Simulation summary

Q: What does r²SCAN give for Ta_{Nb} in BiNbK2O6 (Fm-3m, cubic) (1 in 4) (remark: doubtful: it includes the strain energy of another functional's geometry)?
A: The substitution energy E_sub is -1.23 eV.

Q: What does PET-OMAD-S (machine-learned potential) give for SnTiTe4 (Imma, orthorhombic)?
A: The K0 is 27 GPa.

Q: What does HSE06@PBE give for the (11-20) surface of CaHfO2F2 (R3m) (5.5 Å film)?
A: The VBM depth below vacuum is 8.42 eV.

Q: What does r2SCAN+rVV10 give for CuAl2(11-20) (P-3m1, trigonal) (7.1 Å film)?
A: The work function is 4.36 eV.

Q: What does GGA-PBE give for MgS (P63mc)?
A: The computed largest energy gap near the Fermi level is 3.574 eV and the computed energy gap between occupied and unoccupied states is 3.574 eV.

Q: What does GGA-PBE give for AlN(10-10) (10.8 Å film)?
A: The VBM depth below vacuum is 5.65 eV.
Experimentally, AlN (P63mc) has an ionisation energy of 9.5 eV (air-exposed epitaxial film, unchanged after sputter and anneal, synchrotron ARUPS).

Task: estimate the PBEsol+D3(BJ) result for a sheet of BiSbTe3 (R3m) (1 layer).
Answer: CBM depth below vacuum 4.23 eV

Task: estimate the GGA-PBEsol result for the (11-20) surface of Mo2Co2NiSi4 (P3m1) (3.7 Å film).
Answer: average nearest-neighbour interatomic distance 2.275 Å, separation of the film's two opposite outermost atomic planes 2.434 Å and smallest interatomic separation 2.222 Å

Q: What does PBE+D3(BJ) give for La2O3(0001) (P-3m1, trigonal) (5.9 Å film)?
A: The VBM depth below vacuum is 5.51 eV.

Q: What does DFT-LDA give for neutral V_{S} (site 1 of 5) in ordered WS1.25Te0.75 (Pm, monoclinic) (24-atom cell, from the pure elements) (remark: doubtful: it includes the strain energy of another functional's geometry)?
A: The formation enthalpy is 4.06 eV.

Q: What does SevenNet-l3i5 (machine-learned potential) give for KRb3Cs2Br6 (Cmmm, orthorhombic)?
A: The formation energy per atom is -1.80 eV atom⁻¹.

Q: What does r2SCAN+rVV10 give for AlCrO2Cl2 (Pmm2, orthorhombic) (remark: doubtful: it includes the strain energy of another functional's geometry)?
A: The formation energy per atom is -2.37 eV atom⁻¹.

Task: estimate the GGA-PBEsol result for the (10-10) surface of CsCaBr3 (P63/mmc) (20.0 Å film).
Answer: computed lowest direct bandgap 4.190 eV

Q: What does RPBE give for Nb3CoS6 (P6_322, hexagonal)?
A: The computed band-gap energy is 0.00 eV.
Experimentally, it has a band gap of 0 eV (metallic, no gap).

Q: What does r²SCAN give for Ni4HfAs2 (P4_2/mnm, tetragonal)?
A: The density of states within about 0.4 eV of the Fermi energy is 0.676 states/eV per atom.

Q: What does HSE give for SnZrSrBaO6 (F-43m, cubic) (remark: doubtful: it includes the strain energy of another functional's geometry)?
A: The mixing energy relative to Ba2ZrSnO6 and Sr2ZrSnO6 in the Fm-3m structure is 3.894 meV atom⁻¹.